Calculated properties

* NH2/H-terminated Si(100)-(2×1) (one of each per dimer, all NH2 on one side of the row), etch step (*Si)2(*SiH)Si(NH2) + HF(g) + HF(g) → (*Si)2SiF(NH2) + *SiH2 + HF(g) (HF breaking the Si-Si dimer bond, with a second HF as the proton's relay), 1.18 nm² surface cell: transition-state theory on rev-vdW-DF2//r²SCAN+rVV10 (remark: r2SCAN+rVV10 missed its lab check on barriers; a higher saddle may lie on the way; the relay never takes the proton) log10 k (k in s⁻¹, reaction from the adsorbed state, 25 °C) -14.8, log10 k (k in s⁻¹, reaction from the adsorbed state, 250 °C) -2.1, log10 k (k in s⁻¹, reaction from the adsorbed state, 600 °C) 4.7
* amorphous oxide with a metal composition of In:Ga:Zn = 1:3:6, O atom (bonded to 2 Ga and 2 Zn; 2.53 Å from the defect) at an O vacancy (charge +2; the missing O was bonded to 1 Ga and 2 Zn; nearest metals Zn at 1.8 Å, Ga at 2.4 Å, Zn at 2.5 Å, Zn at 2.7 Å and Ga at 2.8 Å): HSE06 on r²SCAN geometries (remark: such values missed their lab check; a learned potential made the glass; includes a lasting rearrangement of the glass) ¹⁷O quadrupolar coupling constant C_Q 2.54 MHz
* gas-phase dissociative ionization e⁻ + InMe2(NC4H8) → InMe(NC4H8) + CH3⁺ + 2 e⁻, ligand: pyrrolidino: CCSD(T)//ωB97X-D3(BJ) (remark: not checked against measurements) thermodynamic threshold (T = 0 K) 12.56 eV
* gaseous HfCl2(NEt2), name: dichloro(diethylamido)hafnium: binary-encounter-Bethe (BEB) theory on G0W0 levels//ωB97X-D3(BJ) (remark: not checked against measurements) peak total electron-impact ionisation cross-section 25.7 Å², electron ionization (EI) cross-section peak energy 70 eV
* amorphous Ga-Zn-O with Ga:Zn = 2:1, O atom (neighbours Ga at 1.83 Å (which has 4 O), Ga at 1.85 Å (4 O), Zn at 1.97 Å (4 O); 3.06 Å from the defect) at an O vacancy (charge +2; the missing O was bonded to 3 Ga; nearest metals Ga at 2.7 Å, Ga at 2.7 Å, Ga at 3.3 Å, Zn at 3.3 Å and Ga at 3.3 Å), broadened by 1 eV, energy scale aligned to the experimental peak of ZnO: r²SCAN with a full core hole (remark: such values missed their lab check; a learned potential made the glass) O K-edge absorption onset at a cross section of 0.25 Mb 532.70 eV, centroid energy of the O K-edge absorption spectrum between 528 and 548 eV 538.79 eV, oxygen K-edge absorption peak energy (1st of 4 peaks) 534.4 eV, energy of the 2nd of 4 peaks in the O K-edge XANES 542.8 eV, energy of the 3rd of 4 absorption maxima at the oxygen K edge 545.0 eV, location of the 4th of 4 maxima in the O K-edge absorption cross-section 547.2 eV
* Ta2C (P-3m1, trigonal), vacancy-mediated migration of osmium, at a Ta lattice site with a paired Ta vacancy, rich limits bounded by the pure elements or by spontaneously forming vacancies, no competing compounds included: RPBE on r²SCAN geometries (remark: the same calculation in r2SCAN missed its lab check; diffusion in real samples may be far faster) activation energy of diffusion with equilibrium vacancies, Ta-rich 7.87 eV, activation energy of diffusion with equilibrium vacancies, C-rich 6.88 eV
* CH2CH2OH adsorbed on the (111) surface of iridium precovered with 1.9 hfac per nm², 1.61 nm² cell, hfac: hexafluoroacetylacetonate: r²SCAN+rVV10//rev-vdW-DF2 (remark: the same calculation in rev-vdW-DF2 missed its lab check on clean surfaces) E_f [CH4(g)/H2O(g)/H2(g) reference] 0.82 eV
* α-cristobalite SiO2(101) with a single-silanol density of 4.9 nm⁻², reaction O-W(NtBu)2(NMe2)* + H2 → O-WH(NtBu)2* + HNMe2 (co-reactant's ligand exchange; following O-H* + W(NtBu)2(NMe2)2 → O-W(NtBu)2(NMe2)* + HNMe2; the grafted W is bonded to one O of the surface), 1.63 nm² supercell: HSE06-D3(BJ)//r²SCAN+rVV10 slab LUMO energy relative to vacuum after the reaction step (any gaseous product removed) -2.15 eV
* substitutional S on one Si site 5.3 Å below the Si-terminated ZrSi2(021) surface, axes labelled so that c < a < b: rev-vdW-DF2 height of the sulfur atom over the uppermost atoms of the pristine surface -5.24 angstrom, off-site relaxation distance of sulfur 0.05 angstrom, distance from the sulfur atom to its nearest silicon neighbor 2.71 angstrom, distance from the sulfur atom to its nearest zirconium neighbor 2.75 angstrom, Bader effective charge of S -1.00 e, Δr_max (host atoms) 0.16 angstrom
* ScF3 bulk phase (Pm-3m), etch reaction ScF3(s) + iPrOH(g) → ScF2(OiPr)(g) + HF(g): RPBE//r²SCAN+rVV10 (remark: only r2SCAN+rVV10 has a lab check's verdict) overall reaction energy per atom removed 3.01 eV
* MoP (P-6m2, hexagonal), free-standing (11-20) slab, 1.13 nm thick,, slab of 7 atomic layers, ordered N adlayer (5.6 atoms/nm²) on the top surface, 300 K, transport along [0001]: RPBE on rescaled r²SCAN geometries (remark: not checked against measurements; functionals differ widely on its moments) G_ball/W 6.62 G₀/nm, ballistic conductance per unit cross-sectional area 0.450 ×10¹⁵ S/m², ballistic conductance per unit area relative to bulk 0.611, bulk-normalized conductivity (CRTA, same τ as bulk) 0.229
* Co (Fm-3m, cubic), Ti–Ti solute pair (both atoms on Co lattice sites), 108-site cell, d = 3.44 Å (sites 3.51 Å apart), 4 host neighbours in common, FM-aligned moments: r²SCAN μ(Ti) 0.70 μB